Calculated properties

NiO4Pt in P-3m1 (3 + 3 superlattice) was studied in EV93, where its directionally averaged hole effective mass (harmonic mean) equals 2.614 m_0. As2CCs2 in C2/m was studied in HSE06 (remark: doubtful), where its directionally averaged hole effective mass (harmonic mean) equals 1.085 m_0. Within LDA, ClIO4Pb2Sb2 in Amm2 is found to have a directionally averaged hole effective mass (harmonic mean) of 3.321 m_0. Within PBEsol, β-cristobalite-type GeO2 in I-42d (remark: doubtful: two programs disagree under PBEsol) is found to have a directionally averaged hole effective mass (harmonic mean) of 2.821 m_0. MgS2Se2Sr3 in P4mm (4 + 4 superlattice) was studied in GLLB-SC, where its directionally averaged hole effective mass (harmonic mean) equals 0.697 m_0. As2CK2 in C2/m was studied in LDA, where its directionally averaged hole effective mass (harmonic mean) equals 1.194 m_0. C2CdN4Zn in R-3m (1 + 1 superlattice) was studied in LDA (remark: doubtful), where its directionally averaged hole effective mass (harmonic mean) equals 0.650 m_0. Within HSE06, rutile SnO2 in P42/mnm is found to have a directionally averaged hole effective mass (harmonic mean) of 1.382 m_0. Within r2SCAN, Al2Te3 in I41md is found to have a directionally averaged hole effective mass (harmonic mean) of 0.454 m_0 and a median photon energy hν for optical transitions of 5.124 eV. Within r2SCAN+D4, AuCs2CuSe2 in C2/m (remark: doubtful) is found to have a directionally averaged hole effective mass (harmonic mean) of 0.452 m_0. Within HSE06, Ag2AlGaO4 in R-3m (1 + 1 superlattice) (remark: doubtful) is found to have a directionally averaged hole effective mass (harmonic mean) of 0.750 m_0. IrSeSn in P21/c was studied in HSE06, where its directionally averaged hole effective mass (harmonic mean) equals 0.309 m_0.